Vacancy-mediated vanadium diffusion in dititanium nitride (Ti2N) (P42/mnm) (substitutional on the Ti site, paired with V_Ti) was studied in optB86b-vdW on r²SCAN geometries (remark: not checked against measurements), where its solute–vacancy binding energy (positive = attractive) equals 0.13 eV. A surface F atom (bonded to Al; 0.1 Å below the adsorbate-free surface's top heavy atom; one of 2 alike) beside intact adsorbed HF on AlN(0001) with 3/4 ML of F (1 ML = one per top-layer Al atom) (adsorbed at a surface density of 1.00 × 10¹⁴ per cm²) was studied in r²SCAN ΔSCF on r²SCAN+rVV10 geometries (remark: its lab check passed, but had no case like this; the slab has an unscreened polarization field; partly dissociated, with a bond stretched by over 18%; the slab's own field lowers the top's lines by roughly 0.55 eV against the substrate's; a bond of the surface opens), where its F 1s BE (vs. E_vac of the adsorbate-free surface, one-point calibration to experiment) equals 690.60 eV. Within r²SCAN+rVV10//rev-vdW-DF2, the reaction SiH4* → SiH3* + H* on Si-terminated PtSi(011) (axes b < a < c) precovered with 10.1 F per nm² (1.58 nm² cell) (remark: the same calculation in rev-vdW-DF2 missed its lab check on clean surfaces' barriers; the surface itself rearranges; the layer rearranges into a lower form than its reference; an adsorbed state may be short-lived; it may split as it lands; the layer has a lower arrangement that the search missed; counts from the reactant's rearranged layer; the top may be too high, as its layer is in a higher form than the reactant's; may include a further rebuilding of the surface; the barrier may be too low, as DFT didn't follow the whole path) is found to have an activation barrier relative to the adsorbed reactant of 0.82 eV. The etch step (*O)2Si(OH)2 + H2O(g) + H2O(g) → (*O)Si(OH)3 + *OH + H2O(g) (H2O breaking the Si-O back bond, with a second H2O as the proton's relay) on amorphous SiO2 slab with an areal density of 4.1 OH per nm² (initial Si site coordination: 4 O at 1.60/1.63/1.64/1.64 Å, A_cell = 1.45 nm²) was studied in ωB97M-V//r²SCAN+rVV10 with a CCSD(T) cluster correction (remark: not checked against measurements; a better way to the gas may need less; one patch of a glass that a learned potential made; one site of one small amorphous model; the surface is metastable, as it has a lower form), where its energy change on desorption of the gaseous product equals 0.66 eV. tin-doped rocksalt ZnO, dopant site fraction 2.08%, compensating cation-vacancy site fraction 2.08% (fully relaxed, single Zn46SnO48 SQS) was studied in r²SCAN+rVV10 (remark: this method missed its lab check), where its relative energy with respect to the wurtzite phase equals 108.7 meV per formula unit. Within HSEsol, the Ti-Lu pair (Ti_Hf–Lu_Hf) in m-hafnium oxide (lowest-energy configuration for each charge state) (remark: not checked against measurements) is found to have a (0/-) CTL above the VBM of 0.48 eV, a pressure coefficient of the energy separation from the VBM up to the (0/-1) level of 13 meV/GPa and a pressure coefficient of EC − ε(0/-1) of -2 meV/GPa. one W atom filling a single Ni vacancy 1.4 Å beneath the Al-terminated (100) facet of NiAl was studied in BEEF-vdW on rescaled rev-vdW-DF2 geometries (remark: the same calculation in rev-vdW-DF2 missed its lab check on pure metals; the clean slab may be magnetic), where its W_Ni defect formation energy (μ_W from solid W, μ_Ni from ferromagnetic bulk Ni) equals 1.77 eV. Within HSE06 on r²SCAN geometries, GaN (P63mc) with Sb on 2.78% of the N sites (1.2×10²¹ cm⁻³) (periodic array of neutral dopants, at the undoped r2SCAN lattice, no spin-orbit coupling) (remark: this method missed its lab check; other states lie between the host-like edges) is found to have a calculated doping-induced band gap change between the host-like band edges of 0.192 eV. Within r²SCAN+rVV10 with HSE06 band edges, Rh substituting for Mg (Rh_Mg) in magnesium cadmium telluride (Mg3CdTe4) (P-43m) (ordered alloy) (remark: such peaks were too low in GaN) is found to have a peak emission energy Eem for hole capture at charge -1 (if radiative) of 1.59 eV. Within r2SCAN, MgZnO2 in space group Pmc2₁ doped to 1.3×10²¹ cm⁻³ with Nb on the Zn sublattice (6.25% of sites) (ordered alloy supercell, periodic charge-neutral doping, pristine r2SCAN lattice constants, SOC not included) (remark: the same calculation in HSE06 missed its lab check) is found to have a conductivity effective mass along a for the undoped host with rigid bands filled to the same electron concentration of 0.496 m_e, a b-axis optical mass m*_opt (undoped host, rigid bands, same electron concentration) of 0.516 m_e and a free-carrier optical mass for light polarised along c (rigid-band host, equal electron concentration) of 0.505 m_e. aqueous [CuBr2(H2O)3] (square pyramidal, doublet) was studied in ωB97M-V/SMD//B3LYP-D4 with 12 explicit outer waters, where its total IAO charge on the outer water molecules equals 0.25 e. A Ga atom (bonded to 4 O; 3.86 Å from the defect) at an O vacancy holding two H (charge +2; as one H on metal and a hydroxyl; the missing O was bonded to 2 In and 2 Zn; nearest metals Zn at 1.9 Å, In at 2.2 Å, In at 2.5 Å, Zn at 2.6 Å and Ga at 3.3 Å) in amorphous indium gallium zinc oxide with an atomic ratio of In:Ga:Zn = 1:1:2 was studied in HSE06 on r²SCAN geometries (remark: such values missed their lab check; a learned potential made the glass), where its ⁷¹Ga quadrupole coupling constant (C_Q) equals -6.6 MHz. The Ga-Cl pair (Ga_Si–Cl_C) in 4H-silicon carbide (P63mc) (4H polytype, charge 0, on the Si site with 4 C at 1.89 to 1.90 Å and the C site with 4 Si at 1.88 to 1.90 Å, atom: Ga with 3 C at 1.93 to 1.94 Å and 1 Cl at 2.35 Å, part of the defect) was studied in r2SCAN, where its net Bader charge on Ga in the ground state equals 1.26 e. A freestanding [10-10]-oriented nanowire, 0.61 nm in diameter, of Ni2Al3 intermetallic (P-3m1) (15-atom Al9Ni6 repeat unit, axial transport at 300 K) was studied in r2SCAN (remark: not checked against measurements), where its ballistic conductance Gb equals 2.05 G₀, its area-specific ballistic conductance G_bal/A equals 0.545 ×10¹⁵ S/m², its ballistic conductance per unit area relative to bulk equals 0.947 and its conductivity relative to bulk at the same constant relaxation time equals 0.767. the first intermediate in the aqueous cleavage of the Si-O bond of Si(OH)2F-OSi(OH)3 (a cluster model of SiO2) by water (helped by HF) (3 further explicit waters, etchant at 1 mol/L, associative path; at this point: adduct) was studied in B3LYP-D4/C-PCM, where its Si-O bond distance (bond to the leaving group) equals 1.714 Å. polar orthorhombic (Pca21) ZrO2 with S on 3.12% of the anion sites (stress-free, Zr32O62S2 cell, uniform polarization reversal with the polar and spacer layers swapping roles) was studied in PBEsol (remark: not checked against measurements), where its polarization switching barrier equals 75.1 meV per formula unit, its energy difference between the reversed and initial states at fixed dopant positions equals 34.4 meV per formula unit and its spontaneous polarisation along c, taken as half the switched charge equals 55.6 μC/cm². a shorted capacitor of wurtzite ZnO (0001) between NiAl(110) electrodes (8 cation planes thick, CsCl-type NiAl strained to fit the film, abrupt single-domain model) was studied in PBEsol on r²SCAN+rVV10 geometries (remark: the same calculation in r2SCAN+rVV10 missed its lab check; carriers spilled into the film in r2SCAN+rVV10, so barriers and fields reflect a pinned band edge, not the interface; includes any change in the interface's bonding), where its electron barrier change ΔΦn upon polarization switching (away from the electrode minus toward it) equals -0.89 eV. Within transition-state theory on rev-vdW-DF2, isolated Ge_ad on H:Si(100)-(2×1) (one Si–H bond per dimer atom) (remark: the same calculation in r2SCAN+rVV10 missed its lab check on barriers; the prefactor is assumed, and may be tenfold off) is found to have a jump rate per path along the easiest diffusion direction at 25 °C of 1.8e-06 s⁻¹, a jump rate per path along the easiest diffusion direction at 100 °C of 0.012 s⁻¹, a jump rate per path along the easiest diffusion direction at 250 °C of 290 s⁻¹ and a jump rate per path along the easiest diffusion direction at 400 °C of 86000 s⁻¹. Within HSE06//r²SCAN+rVV10, the removal of one surface atom as CH2(g) on diamond(100)-(2×1), with one H on each dimer atom, after adsorbing 2.0 HF per nm² (1.01 nm² cell) (remark: not checked against measurements; a rebuilt layer, which a real surface needn't reach; an upper bound) is found to have an energy cost of removal at the easiest site found, with any ligands abstracted from the surface of 6.18 eV. Within r²SCAN+rVV10, the reaction Hf(NMe2)2* + 2 F* → Hf vacancy + HfF2(NMe2)2(g) at a top Hf atom (originally bonded to 6 F) on HfF4(-111) (1.78 nm² cell) (remark: not checked against measurements; a state may be metastable) is found to have an etch product desorption energy of 3.54 eV. The reaction O-H* + (O)2Ta(NMe2)3* → (O)3Ta(NMe2)2* + HNMe2 (later ligand exchange; following O-H* + Ta(NMe2)5 → O-Ta(NMe2)4* + HNMe2 and then O-H* + O-Ta(NMe2)4* → (O)2Ta(NMe2)3* + HNMe2; the grafted Ta is bonded to two O and one OH of the surface) on hydroxylated α-Al2O3(0001), with 15.3 bridging OH per nm² (1.37 nm² cell) was studied in RPBE//r²SCAN+rVV10 (remark: r2SCAN+rVV10 missed its lab check on barriers), where its reaction barrier equals 0.41 eV and its reverse activation barrier Ea,r with respect to the adsorbed products equals 0.02 eV. WH(O)2Cl + H2 → WH2(O)2 + HCl (gas-phase protonolysis) was studied in r²SCAN-D4//ωB97X-D3(BJ) (remark: the same calculation in ωB97M-V missed its lab check on transition metals' reaction enthalpies), where its ΔH of reaction at 298 K equals 152.0 kJ/mol. polar orthorhombic (Pca21) ZrO2 with Lu on 6.25% of the cation sites and compensating vacancies on 1.56% of the O sites ((001) film at +2% biaxial strain, one quasi-random Zr30Lu2O63 cell, uniform polarization reversal with the polar and spacer layers swapping roles) was studied in r²SCAN+rVV10, where its V‡ per cation site equals 35.34 Å³ and its calculated band gap (at the transition state) equals 3.85 eV. Within r2SCAN, extra O atom at an interstitial site near the amorphous HfO2/amorphous InGaZn4O7 interface (0.5 Å into the amorphous InGaZn4O7 from interface 1, bonded to 1 Ga + 1 In + 2 Zn at charge 0, bonded to 1 Ga + 1 In + 2 Zn at charge -2) (remark: one site in one model; includes a wider rearrangement of the stack; the defect moves or rebonds away from this site; the same calculation in HSE06 missed its lab check) is found to have a disproportionation energy U_eff for 2 D^q → D^(q+1) + D^(q−1), q = -1 of -0.11 eV.